Computed values

DFT (LDA) run on InNbO4 (Cmmm), +2% biaxial strain in the (001) plane finished: effective mass of electrons = 0.56 m₀
DFT-r2SCAN run on MgO3Si (R32, No. 155) finished: effective mass of electrons = 0.39 m₀
DFT-PBE run on O6SnSrTi2 (P4/mmm, No. 123), under an applied pressure of 8 GPa finished: effective mass of electrons = 0.59 m₀
rev-vdW-DF2 run on Al3B5N8 (Pmm2, No. 25) finished: effective mass of electrons = 0.67 m₀
DFT-PBE run on O8TaTi2V (Cm, No. 8) (remark: doubtful: the gap is so narrow that the bands may be inverted) finished: effective mass of electrons = 2.34 m₀
DFT-PBEsol run on O6Pb2SnZr (P4mm, No. 99), under biaxial strain of +1% in the (110) plane finished: effective mass of electrons = 0.40 m₀
DFT-PBEsol run on In2N4ScY (R-3m, No. 166), R-3m-type order, 33% pairs of dissimilar atoms finished: effective mass of electrons = 0.37 m₀
rev-vdW-DF2 run on WMoSe2Te2 (P-6m2), +1.2% biaxial strain in the (0001) plane finished: effective mass of electrons = 0.67 m₀
DFT-PBE run on Zn3SeTe2 (P63mc) finished: effective mass of electrons = 0.08 m₀
DFT-PBE run on Ba2O9SrTi3 (P4mm, No. 99), under biaxial strain of +1% in the (100) plane finished: effective mass of electrons = 0.66 m₀
DFT-PBE run on ordered Ga0.75Al0.25As (Cm, No. 8), under uniaxial strain of +1.5% in the [001] direction finished: effective mass of electrons = 0.04 m₀
rev-vdW-DF2 run on H (Cmmm, No. 65), shear strain of +0.75% between the [010] and [100] directions finished: effective mass of electrons = 0.84 m₀